PBEsol gives Ir2 Mg1 Sn2 (P-3m1) a mean density of states in a window of roughly ±0.2 eV centred on EF of 0.403 states/eV per atom, a Voigt–Reuss–Hill shear modulus of 57.10 GPa, a Young's modulus (Voigt–Reuss–Hill average) of 150.7 GPa, a C11 of 198.5 GPa, a C12 of 99.19 GPa and a C13 of 95.37 GPa.